Calculated properties

compound & symmetry & case & method & remark & result \\
\hline
amorphous In-Ga-Zn oxide (In:Ga:Zn = 1:4:1) & - & Ga atom (bonded to 4 O; 3.54 Å from the defect) at an O vacancy holding one H (charge +1; as H on metal; the missing O was bonded to 1 In and 3 Ga; nearest metals Ga at 1.9 Å, Ga at 2.1 Å, Ga at 2.5 Å, In at 2.5 Å and Ga at 3.2 Å) & r2SCAN & not checked against measurements; a learned potential made the glass; without the cell's charged background, about 0.2 eV higher per unit of positive charge; with the core hole its sign may differ & initial-state ΔBE(Ga 1s) vs. the Ga mean in the defect-free film 0.13 eV; initial-state Ga 1s core-level binding energy shift relative to the same atom in the defect-free structure 0.07 eV \\
Ge(111), with one H on each top Ge atom & - & ordered monolayer of the alkyne C6H10 (Ge-H* + R-C≡CH → Ge-CH=CHR*, R = butyl), 4.81 molecules per nm², 2 per cell & rev-vdW-DF2 & this kind of calculation missed its lab check & ML thickness (top atom of uncoated substrate to top atom of film, leaving out H) 7.0 Å \\
one Sn dopant at a first-layer Ti lattice site of the Ti(0001) slab & - & - & r2SCAN+rVV10 on rescaled rev-vdW-DF2 geometries & the same calculation in rev-vdW-DF2 missed its lab check on pure metals; magnetic, but relaxed without spin & substitution energy E$_{sub}$ (Sn from solid α-Sn, Ti to solid Ti) -2.59 eV \\
•N≡Si2Ga dangling bond with an added F, near the interface of Si$_{3}$N$_{4}$ on polar-face GaN & - & 1.4 Å into the amorphous Si3N4 from interface 1, the Ga face, (0001), of GaN against Si3N4 & HSE06 & one site in one model; the site was built around H, so may be tight; a lower structure may be missing; not checked against measurements & passivation energy ΔE$_{pass}$ w.r.t. molecular F$_{2}$ at E$_{F}$ − E$_{VBM}$ = E$_{g}$/2 in GaN (< 0 if exothermic) -0.44 eV; passivation energy ΔE$_{pass}$ with HF as precursor and 1/2 H$_{2}$ as by-product (negative = exothermic), E$_{F}$ at midgap of GaN 2.46 eV \\
InGaZnO$_{4}$ in non-crystalline form & - & reaction Ga-O + HBr → Ga-Br + H-O of one molecule with one Ga-O bond, mean over 3 typical bonds & PBE0-D3(BJ) on r2SCAN+rVV10 geometries & the same calculation in r2SCAN+rVV10 missed its lab check on reaction energies; a learned potential made the glass; the search is unsure in glasses with a metal; at some sites the attacked bond doesn't fully break; at some sites it includes a lasting rearrangement of the glass & reaction energy relative to the gas-phase molecule and the pristine glass (negative = exothermic) 1.31 eV \\
NaCl (sodium chloride) & Fm-3m & in shear on (111) along [11-2], other stresses relaxed & r2SCAN & past the first instability in r2SCAN & deformation energy (49% strain in shear) 236.2 meV per atom \\
MoSi$_{2}$ (molybdenum disilicide) & I4/mmm & Mg impurity, rich limits set by the pure elements or spontaneous vacancies, ignoring other compounds & RPBE on r2SCAN geometries & not checked against measurements; may not be converged with the cell's size; this route is in doubt & equilibrium activation energy for diffusion by the interstitial mechanism, relative to its most stable site (Mo-rich limit) 6.96 eV; equilibrium activation energy for diffusion by the interstitial mechanism, relative to its most stable site (Si-rich limit) 6.27 eV \\
reaction Ni(CH2CHCH2)2* → Ni(CH2CHCH2)* + CH2CHCH2* on Ni-terminated δ-Ni2Si(100) (axes b < a < c) precovered with 2.9 N(CH3)2 per nm² & - & 1.05 nm² cell & RPBE//rev-vdW-DF2 & the layer rearranges into a higher form than its reference, and a lower one may exist; the clean surface was searched harder than the layer; DFT didn't follow the whole path; it binds differently on the clean surface & change in apparent activation energy relative to the clean surface, both measured from the gas phase 2.12 eV \\
Ir(CH2CHCH2)3 adsorbed on Ir(111) precovered with 7.4 O per nm² & - & 1.61 nm² cell & rev-vdW-DF2 & this method missed its lab check on clean surfaces & adsorbate binding energy (negative = attractive) -1.29 eV \\
amorphous Al$_{2}$O$_{3}$ layer contacted on both sides by Mo(110) & - & Al atom (bonded to 2 O at 1.88 Å and 4 Mo at 2.66 to 3.09 Å; 2.2 Å into the amorphous Al2O3 from the electrode's outer plane) in a stack & PBEsol ΔSCF on r2SCAN geometries & atoms' shifts narrowly missed their lab check; one small model of the interface; the stack has a lower, rebuilt form; the shift's zero is unsure by a few tenths of an eV; the frozen core made Al's shifts 12% off in test molecules & Al 2p XPS chemical shift referenced to the average binding energy of amorphous Al$_{2}$O$_{3}$ sites 3 to 5.5 Å from the metal -1.28 eV; initial-state Al 2p binding-energy shift, referenced to the average in the a-Al$_{2}$O$_{3}$ at 3–5.5 Å from the metal 0.01 eV; final-state (relaxation) component of the Al 2p chemical shift referenced to the mean peak position in amorphous Al$_{2}$O$_{3}$ at 3 to 5.5 Å from the metal -1.29 eV \\
Zn_4/m-HfO$_{2}$(-111) with 2.3 terminal OH/nm² and 2.3 bridging OH/nm² & - & lowest form found, unreacted with the surface & HSE06+D3(BJ)//r2SCAN+rVV10 & the same calculation in r2SCAN+rVV10 missed its lab check & energy gain per atom on clustering of isolated adatoms (positive if clustering is favourable) 0.14 eV; per-atom atomization energy of the supported cluster, to free atoms and the bare surface 0.56 eV; reaction energy for dissociation into adsorbed fragments of 2 and 2 atoms 0.50 eV \\
Au (gold) & Fm-3m & freestanding 1.19-nm-thick (111)-oriented thin film, 5 atomic layers, with 6.8 Cl atoms/nm² adsorbed in an ordered layer on the top face & PBEsol on rescaled r2SCAN geometries & this method missed its lab check on elements' work functions & work function Φ averaged over both faces 5.64 eV \\
c-boron nitride & - & B self-interstitial ($\mathrm{B_{i}}$), charge -1, Cs but nearly C2v symmetry, local vibrational mode: the highest of 3, mainly a stretch of N-B & RPBE at r2SCAN's lattice & - & harmonic vibrational frequency 1667 cm^-1 \\
clean W(110) & - & one impact of a neutral 25 eV Ne atom, incident along the normal, aimed at a point 0.1 Å from the highest W atom, on a line that passes 0.10 Å from W at the top and 1.48 Å from W 2.1 Å below the top, slab at 0 K & r2SCAN molecular dynamics & one trajectory, not a mean & kinetic energy of the scattered Ne 17.33 eV; scattered Ne energy normalized to its incident energy 69.3 %; outgoing angle of the reflected neon atom with respect to the surface normal 9 °; scattering angle θ of reflected neon (from the direction of incidence) 171 ° \\
one Br atom on free-standing 1H-MoS$_{2}$ monolayer containing one O_S substitution in the upper S sublayer & - & at the transition state for passing through & RPBE-D3(0) on r2SCAN+rVV10 geometries & bonds of the sheet break open; new bonds form within the sheet & total spin magnetic moment 1 μ_B \\
diffusion of the pair of substitutional Sb and a vacancy on Si sites in bulk C54 TiSi2 & - & - & r2SCAN & this method missed its lab check & migration energy (E$_{m}$) 0.89 eV \\
low-cristobalite SiO$_{2}$ (101) facet carrying trimethylsilyloxy groups at 2.4/nm² and OH at 2.4/nm² & - & N atom (in a molecule with no bond to the surface; bonded to C and W; one of 2 alike) of intact adsorbed W(NtBu)2(NMe2)2, coverage 0.61 per nm² & r2SCAN on r2SCAN+rVV10 geometries & one of several forms of this termination & Bader atomic charge q(N) in the electronic ground state -1.25 e; Bader atomic charge q(N) in the core-hole final state, hole charge counted -1.13 e; adsorbate Bader electron gain in the core-hole state (overstates charge transfer) 0.05; initial-state ΔBE(N 1s) range across like atoms (max − min) 0.19 eV \\
clean β-Ga$_{2}$O$_{3}$(010) surface & - & surface Ga atom (bonded to 3 O, and to Cl of the adsorbate; 0.3 Å below the adsorbate-free surface's top heavy atom) beside reacted MoO2Cl2 (split into ClMoO2 (on Ga and O) and Cl (on Ga)), coverage 0.73 per nm² & HSE06 ΔSCF on r2SCAN+rVV10 geometries & its lab check passed, but had no case like this; the surface is metastable, as it has a lower form; other products may be lower & E$_{B}$(Ga 2p3/2) − E$_{B}$(substrate Ga 2p3/2) 0.15 eV \\
a-GaZnO (Ga:Zn = 1:2) & - & Zn atom (bonded to 4 O; to 5 O without the defect; 3.90 Å from the defect) at an O vacancy holding one H (charge +1; as H on metal; the missing O was bonded to 1 Ga and 3 Zn; nearest metals Ga at 1.8 Å, Zn at 2.0 Å, Zn at 2.3 Å, Zn at 3.1 Å and Ga at 3.4 Å) & r2SCAN & not checked against measurements; a learned potential made the glass; includes a lasting rearrangement of the glass; without the cell's charged background, about 0.2 eV higher per unit of positive charge; with the core hole its sign may differ & initial-state ΔBE(Zn 1s) vs. the Zn mean in the defect-free film 0.18 eV; initial-state Zn 1s core-level binding energy shift relative to the same atom in the defect-free structure -0.01 eV \\
As-vacancy defect close to the HfO$_{2}$-on-InAs(001) interface (InAs termination: In) & - & 1.9 Å into the InAs from interface 1, the upper cation-terminated (001) face of InAs against HfO2, at a site bonded to 4 In, Fermi level at the VBM of InAs, against grey As & HSE06 & one site in one model; includes a wider rearrangement of the stack; not converged with the cell's size; not checked against measurements & formation energy of the -1 charge state 3.36 eV; formation energy of the -3 charge state 5.53 eV \\
a-GaZnO (Ga:Zn = 2:1) & - & Ga atom (bonded to 4 O; to 5 O without the defect; 2.21 Å from the defect) at an O vacancy holding one H (charge +1; as H on metal; the missing O was bonded to 2 Ga and 2 Zn; nearest metals Ga at 2.2 Å, Zn at 2.4 Å, Ga at 2.4 Å, Zn at 2.6 Å and Ga at 3.5 Å) & r2SCAN & not checked against measurements; a learned potential made the glass; without the cell's charged background, about 0.2 eV higher per unit of positive charge; with the core hole its sign may differ & initial-state ΔBE(Ga 1s) vs. the Ga mean in the defect-free film -0.20 eV; initial-state Ga 1s core-level binding energy shift relative to the same atom in the defect-free structure 0.20 eV \\
AlN (aluminum nitride) & - & Mo at the Al position ($\mathrm{Mo_{Al}}$), charge +2, spin 1/2, about Cs symmetry, nucleus: Al with 4 N at 1.87 to 1.96 Å, 3.2 Å from the atom with the most spin, mean of 2 alike & HSE06 & - & ²⁷Al quadrupolar coupling constant 7.00 MHz; EFG asymmetry (V$_{xx}$ − V$_{yy}$)/V$_{zz}$ 0.15; net spin within the atom's Voronoi cell 0.008 electrons; s-projected spin magnetization within the atom's PAW sphere 0.002 electrons; N$_{p}$↑ − N$_{p}$↓ in the atom's PAW sphere 0.004 electrons; d-orbital spin population in the atom's PAW sphere 0.001 electrons \\
gas-phase dissociative ionization e⁻ + AsMe2(tBu) → AsMe2 + tBu⁺ + 2 e⁻ & - & - & r2SCAN-D4//ωB97X-D3(BJ) & not checked against measurements & thermochemical reaction threshold ΔE(0 K) 8.91 eV \\
manganese substituting for Co at the Σ9 (221)[1-10] symmetric tilt grain boundary in fluorite CoSi$_{2}$ & - & 0.79 solute atoms per nm² & r2SCAN & not checked against measurements; a lower, rearranged form isn't counted & ΔE$_{seg}$, most stable site, referenced to the like site in bulk CoSi$_{2}$ (negative for binding) -0.58 eV \\